Simulation summary

Pbcn-phase HfO$_2$ with Al and P substituting 9.38% and 9.38% of the cations, respectively, stress-free, one quasi-random Hf26Al3P3O64 cell
functional: r²SCAN+rVV10
crystal volume per cation-sublattice site: 33.15 Å3

product complex of the gas-phase ligand exchange Mo(CH2CHCH2)Cp(CO)2 + GeH4 → MoHCp(CO)2 + GeH3CH2CHCH2, singlet
functional: PW6B95-D3(BJ)//ωB97X-D3(BJ)
remark: not checked against measurements
298 K enthalpy referenced to the isolated reactants: 26.5 kJ/mol

In-Zn-O in the amorphous phase (In:Zn at. ratio 1:2), Zn atom (bonded to 4 O; 3.99 Å from the defect) at interstitial H (charge -1; as H on metal; nearest metals Zn at 1.7 Å, Zn at 2.0 Å, In at 2.0 Å, In at 2.8 Å and Zn at 3.3 Å)
functional: LAK on r²SCAN geometries
remark: such values missed their lab check; a learned potential made the glass; it may ionize in a larger cell; usually not the lowest form at this charge; the sign means little, as η is near 1
⁶⁷Zn quadrupolar coupling constant C_Q: 19.8 MHz

Ge, $\mathrm{W_{Ge}}$ center, at the measured lattice, charge 0, spin 1, about Td symmetry, nucleus: Ge with 4 Ge at 2.45 Å, 4.03 Å from the atom with the most spin, mean of 12 alike
functional: DD-PBE0 on HSE06 geometries
remark: the isotropic part lacks core polarization
isotropic component of the germanium-73 hyperfine tensor: -8.13 MHz
anisotropic ⁷³Ge hyperfine coupling constant b (A∥ = a + 2b): -0.43 MHz

rutile TiO2 in P42/mnm, Ga on Ti's site next to a vacancy of O, charge +2, spin 1/2, about C1 symmetry, nucleus: O with 1 Ga at 2.02 Å and 2 Ti at 2.14 to 2.18 Å, with the most spin
functional: DD-PBE0 on HSE06 geometries
¹⁷O isotropic hyperfine coupling constant: -43.1 MHz
electron–nuclear dipolar coupling constant T for ¹⁷O (A∥ = A$_{iso}$ + 2T): -125 MHz
nuclear quadrupole coupling constant of ¹⁷O: -12.6 MHz
Voronoi spin population of the atom: 0.838 electrons

Si(111)–CH$_3$, one impact of a neutral 25 eV Ar atom, incident along the normal, on a line that passes 1.03 Å from H 2.3 Å above the top and 1.30 Å from H 2.3 Å above the top, slab at 0 K, depths below the host's highest atom, negative above it
functional: r²SCAN molecular dynamics
remark: one trajectory, not a mean
projectile depth at 416.4 fs: 1.67 Å

rock-salt AlN co-doped with 25 at.% Be and 25 at.% Zr (cation basis), stress-free, one quasi-random Al24Be12Zr12N48 cell
functional: r²SCAN+rVV10
effective coordination number of aluminum: 5.5
average bond distance of Al to its bonded neighbors: 2.037 Å
effective coordination number of zirconium: 5.5
average bond distance of Zr to its bonded neighbors: 2.163 Å
effective coordination number of beryllium: 3.0
average bond distance of Be to its bonded neighbors: 1.706 Å

clean Cu(111) surface, surface Cu atom (bonded to 9 Cu, and to C of the adsorbate; 0.2 Å above the adsorbate-free surface's top heavy atom; one of 2 alike) beside intact adsorbed RuCpEt(CO)2, coverage 1.14 per nm²
functional: RPBE ΔSCF on r²SCAN+rVV10 geometries
remark: its lab check passed, but had no case like this
Cu 2p3/2 BE (vs. E$_F$, one-point calibration to experiment): 933.23 eV
Cu 2p3/2 CLS relative to the substrate component: 0.42 eV

ZrN in #225, $\mathrm{Pd_{N}}$ center
functional: PBEsol on r²SCAN geometries
remark: not checked against measurements
defect formation energy of dissolved Pd, chemical potentials set by bulk Pd and N$_2$: 6.07 eV

clean wz-ZnO(10$\bar{1}$0) surface, N atom (in C4H13N2Si; bonded to 2 C and Si) of the adsorbed product of the step SiH(NMe2)3 → SiH(NMe2)2* + NMe2*, coverage 0.75 per nm²
functional: HSE06 ΔSCF on r²SCAN+rVV10 geometries
remark: its lab check passed, but had no case like this; the product may have lower forms
N 1s binding energy (referenced to the vacuum level of the adsorbate-free surface, calibrated to one measured line): 404.60 eV

Si4O5N2 on Si(001), N atom (bonded to 3 Si at 1.69 to 1.94 Å; 4.3 Å from the defect's centre; 1.8 Å into the amorphous Si4O5N2 from the interface) at a Si dangling bond (backed by three Si, a model of the Pb1 centre) with added O (charge -1; 0.2 Å into the Si from the interface) in a stack
functional: HSE
remark: one small model of the interface
ground-state IAO charge of N: -1.13 e

bilayer of BiTeBr (Te-Bi-Br from the bottom) on BiTeBr (Br-Bi-Te from the bottom) in AcB CaB stacking, sites lettered from the bottom, anions in capitals
functional: rev-vdW-DF2
remark: not checked against measurements
VBM energy with the top-side vacuum level set to zero: -6.284 eV

α-cristobalite SiO2(101) with 4.9 single silanols per nm², Cl atom (bonded to 2 Ga) of intact adsorbed Ga2Cl6, coverage 0.61 per nm²
functional: HSE06 ΔSCF on r²SCAN+rVV10 geometries
remark: its lab check passed, but had no case like this; partly dissociated, with a bond stretched by over 18%
Cl 2p3/2 binding energy (referenced to the vacuum level of the adsorbate-free surface, calibrated to one measured line): 205.91 eV

A-La$_2$O$_3$, $\mathrm{Y_{La}}$-$\mathrm{Y_{La}}$ complex, charge +1, spin 1/2, about Cs symmetry, nucleus: La with 7 O at 2.33 to 2.93 Å, 2.93 Å from the atom with the most spin
functional: PBEsol on HSE06 geometries
Voronoi spin population of the atom: 0.000 electrons

surface reaction SiBrI_ads → SiBr_ads + I_ads on tetragonal MoSi$_2$(110) terminated by both Mo and Si atoms
functional: optB88-vdW//rev-vdW-DF2
remark: the same calculation in rev-vdW-DF2 missed its lab check; no saddle, as the path falls straight to the products
forward barrier on the proposed reaction coordinate, measured from the adsorbed reactant: 0.09 eV

Mo in #229, ordered alloy with Al on 1 of 16 Mo sites, neutral Mo15Al cell of symmetry Pm-3m, in tension along [100], other stresses relaxed
functional: GGA-PBEsol
true stress at 15% elongation: 25.3 GPa

C diffusion along the Σ3 (111)[1-10] symmetric tilt grain boundary in fcc Ir
functional: GGA-PBEsol
remark: the same calculation in r2SCAN missed its lab check
energy of substitutional C above the most favourable C configuration there: 0.66 eV
interstitial carbon energy relative to the most stable carbon state there: 0.00 eV

($\bar{1}$11) surface of HfF$_4$, reaction Hf* + F* + CH3OH(g) → Hf(OCH3)* + HF(g) at a top Hf atom (originally bonded to 6 F), 1.78 nm² cell
functional: HSE06-D3(BJ)//r²SCAN+rVV10
remark: not checked against measurements
ΔE$_{rxn}$ for the ligand-uptake step: -0.01 eV

InAs (F-43m) at a substitutional Sn doping level of 2.8×10²⁰ cm⁻³ (As-site dopant fraction x = 1.56%), periodic array of neutral dopants, at the undoped r2SCAN+rVV10 lattice, no spin-orbit coupling
functional: TASK on r²SCAN geometries
remark: not checked against measurements; its carriers are neither clearly free nor bound
band velocity relative to the undoped band's, corrected for the dopant array's band folding, valence band, at the level one hole per dopant would reach: 0.82
Bloch character retained by the unfolded valence band at the energy to which one hole per dopant would empty it: 56 %
valence-band weight on Sn at the depth one hole per dopant would empty the band to: 15 %
original-atom share of the valence band before doping at the one-hole-per-dopant level: 1.2 %

O vacancy near the interface of orthorhombic Hf$_{0.5}$Zr$_{0.5}$O$_2$(100) on amorphous Al$_2$O$_3$, 1.9 Å into the amorphous Al2O3 from interface 2, at a site bonded to 3 Al
functional: HISS
remark: one site in one model; a metastable level in HSE06; not converged with the cell's size; a lower structure may be missing; the same calculation in HSE06 missed its lab check
E$_t$ − E$_V$ (+2/+1, o-Hf$_{0.5}$Zr$_{0.5}$O$_2$): 5.34 eV

amorphous indium gallium zinc oxide with an atomic ratio of In:Ga:Zn = 1:1:4, O atom (bonded to 1 In, 1 Ga and 1 Zn; 3.37 Å from the defect) at an O vacancy (charge +2; the missing O was bonded to 4 Zn; nearest metals Zn at 1.9 Å, Zn at 2.0 Å, Zn at 2.2 Å, Zn at 2.5 Å and Zn at 3.4 Å)
functional: r²SCAN
remark: such values missed their lab check; a learned potential made the glass; includes a lasting rearrangement of the glass
¹⁷O quadrupole coupling C_Q (eQV_zz/h): 5.91 MHz
asymmetry parameter of the nuclear quadrupole interaction: 0.80

In-Ga-O in the amorphous phase (In:Ga at. ratio 1:5), O atom (neighbours Ga at 1.90 Å (which has 4 O), Ga at 1.90 Å (3 O), Ga at 1.97 Å (5 O); 2.42 Å from the defect) at an O vacancy holding one H (charge -1; as H on metal; the missing O was bonded to 3 Ga; nearest metals Ga at 1.7 Å, Ga at 1.8 Å, Ga at 2.2 Å, In at 3.2 Å and Ga at 3.4 Å)
functional: HSE06 ΔSCF on r²SCAN geometries
remark: not checked against measurements; a learned potential made the glass; metals trap two of the electrons, and in HSE06 such forms are almost never as stable as charge +1; without the cell's charged background, about 0.2 eV higher per unit of positive charge
O 1s core-level shift (CLS) from the mean O binding energy in the pristine film: 0.45 eV

zircon-type HfSiO$_4$, $\mathrm{La_{Hf}}$-$\mathrm{H_{i}}$ complex, charge +2, spin 1, about C1 symmetry, nucleus: Si with 4 O at 1.60 to 1.65 Å, 1.65 Å from the atom with the most spin
functional: DD-PBE0 on HSE06 geometries
remark: the defect's images may have set the spin's place
Voronoi spin population of the atom: -0.008 electrons

interstitial H near the interface of SiO$_2$ on the polar faces of Al$_{0.25}$Ga$_{0.75}$N, 2.4 Å into the amorphous SiO2 from interface 2, the N face, (000-1), of Al0.25Ga0.75N against SiO2, bonded to 1 O at charge +1, bonded to 1 Ga at charge -1
functional: TASK
remark: one site in one model; its depth differs with its charge; the same calculation in HSE06 missed its lab check
ε(+1/-1) − E$_{VBM}$, Al$_{0.25}$Ga$_{0.75}$N: 2.60 eV

surface reaction Ru(dmbd)(CO)$_3$* -> Ru(CH$_3$C(CH$_2$)C(CH$_2$)CH$_2$)(CO)$_3$* + H* over the (10$\bar{1}$5) facet of Ru precovered with 5.9 NH per nm², 1.69 nm² cell, dmbd: 2,3-dimethylbutadiene
functional: rev-vdW-DF2
remark: this method missed its lab check on clean surfaces' barriers; the layer rearranges into a higher form than its reference, and a lower one may exist; an adsorbed state may be short-lived; the barrier may be far too high, as the path may not begin at the reactant's lowest pose; the search may have missed a lower arrangement of the layer; further bonds break past the saddle
activation barrier relative to the adsorbed reactant: 0.37 eV

hydroxylated monoclinic ZrO2(-111), with 4.5 bridging OH per nm², surface Zr atom (bonded to 6 O, and to O of the adsorbate; 1.3 Å below the adsorbate-free surface's top heavy atom) beside intact adsorbed MeSO3H, coverage 0.75 per nm²
functional: r²SCAN on r²SCAN+rVV10 geometries
remark: at best metastable, as a reacted form is lower; a bond of the surface opens
ground-state QTAIM charge of Zr: 2.68 e
final-state partial charge on Zr from Bader analysis, including the charge of the core hole: 2.72 e

AlN, $\mathrm{Ni_{i}}$ center, charge +1, 1 unpaired electron
functional: GGA-PBEsol
Ni–N distance (4th nearest N atom): 2.51 Å

F/Al(110) at a coverage of 4.4 atoms/nm², recoil ejection of AlF2 from the surface, kick along the outward normal to the group AlF2 as a whole, which has 2 Al-F bonds to the surface and whose Al lies 1.43 Å below the highest atom, 0.90 nm² cell at 0 K
functional: RPBE on r²SCAN geometries
remark: the same calculation in r2SCAN missed its lab check on differences between elements' cohesive energies
E$_{removal}$ (neutral AlF$_2$ to infinite separation, unrelaxed): 3.54 eV

amorphous In-Ga-Zn oxide (In:Ga:Zn = 1:3:6), O atom (bonded to 1 Ga and 2 Zn; 2.90 Å from the defect) at an O vacancy (charge 0; the missing O was bonded to 1 Ga and 3 Zn; nearest metals Zn at 1.4 Å, Ga at 1.6 Å, Zn at 2.4 Å, Zn at 2.6 Å and Zn at 3.3 Å)
functional: r²SCAN
remark: such values missed their lab check; a learned potential made the glass; includes a lasting rearrangement of the glass
¹⁷O quadrupole coupling C_Q (eQV_zz/h): 5.65 MHz
asymmetry parameter of the nuclear quadrupole interaction: 0.61

reaction NiCp(NO)* → Ni(Cp)* + NO* on Si-terminated NiSi2(111) precovered with 7.8 H per nm², 1.15 nm² cell
functional: r²SCAN+rVV10//rev-vdW-DF2
remark: the same calculation in rev-vdW-DF2 missed its lab check on clean surfaces' barriers; the layer rearranges into a higher form than its reference, and a lower one may exist; it binds differently on the clean surface
ΔE$_a$,app (covered − clean), with gas-phase reference states: 1.26 eV

SiOₓ glass (x = 1.5, simulated as Si$_{44}$O$_{66}$), one Ar atom, at one cell's bottleneck, in a ring of 10 Si and 9 O atoms, centred 2.53 Å from the nearest atom of the undisturbed glass, closest contact Ar to O 2.73 Å
functional: rev-vdW-DF2 on r²SCAN+rVV10 geometries
remark: not checked against measurements; the glass is a bond-switching model
permeation barrier (highest point on the lowest-barrier path through the glass, relative to the free gas): 0.38 eV
percolation barrier for diffusion through the glass, measured from the deepest site: 0.58 eV

C in #227, $\mathrm{Ge_{C}}$-$\mathrm{C_{i}}$ complex, charge +1, spin 1/2, about C1 symmetry, nucleus: C with 4 C at 1.47 to 1.58 Å, 2.24 Å from the atom with the most spin, mean of 2 alike
functional: HSE
¹³C isotropic hyperfine parameter a$_{iso}$: 26.4 MHz
anisotropic ¹³C HFC A$_{aniso}$ (A∥ = A$_{iso}$ + 2A_aniso): 3.22 MHz
Voronoi spin population of the atom: 0.022 electrons
s contribution to the site's PAW-sphere spin magnetisation: 0.004 electrons
net p-electron spin within the atom's projector augmented-wave sphere: 0.013 electrons